| Formula | Case | Functional | Result |
|---|---|---|---|
| 4H-SiC | magnesium in an interstitial position | DFT (r2SCAN) | distance between Mg and its nearest neighbor C in the +2 charge state 2.03 Å |
| diamond (C) | magnesium in an interstitial position | DFT (r2SCAN) | distance between Mg and its nearest neighbor C in the +1 charge state 1.72 Å; distance between Mg and its nearest neighbor C in the 0 charge state 1.71 Å |